## NpNi2Na2S4 in C2/m
r2SCAN shifted to the HSE06 gap results
refractive index at 589 nm (nearly perpendicular to the ab plane): 2.61
refractive index at 589 nm (at 28° from b): 3.78
refractive index at 589 nm (at 27° from a): 4.89

## Tl3Ca2HgF9 in P-3m1
r²SCAN results
electrons per atom (filled shells, Tl 6s): 1.9
band centre from the valence band top (filled shells, Tl 6s): -2.05 eV
electrons per atom (filled shells, Tl 6p): 0.4
band centre from the valence band top (filled shells, Tl 6p): -2.22 eV
electrons per atom (filled shells, Hg 5d): 9.9
band centre from the valence band top (filled shells, Hg 5d): -3.38 eV

## AlAu5Cu in Cmcm
r²SCAN results
mean Bader charge (Cu): 0.38 e
mean Bader charge (Au): -0.48 e
mean Bader charge (Al): 2.01 e

## CoSbS3 in Pnma
r²SCAN results
band centre from the valence band top (filled shells, S 3p): -3.70 eV

## NpTl3K2S6 in C2/m
r2SCAN shifted to the HSE06 gap + SOC results
refractive index at long wavelengths: 2.73
electronic permittivity: 7.48
refractive index at 589 nm: 3.08
birefringence at long wavelengths: 0.443
birefringence at 589 nm: 0.427
onset of direct absorption at 1 per μm: 1.57 eV

## HfSc2Ba3O9 in P-3m1
HSE06 results
theoretical band gap: 0.00 eV

## CsAuS2O8 in P21/c
r²SCAN results
energy above hull: 0.0 meV/atom
cohesive energy: 4.06 eV/atom
density: 4.37 g/cm³
formation energy with spin-orbit coupling: -1.343 eV/atom

## V2SeS3 in Pm
r2SCAN+rVV10 results
elastic constant (C44): 17.7 GPa
elastic constant (C55): 15.0 GPa
elastic constant (C66): 49.8 GPa
elastic constant (C15): 1.9 GPa
elastic constant (C25): -4.5 GPa
elastic constant (C35): -0.2 GPa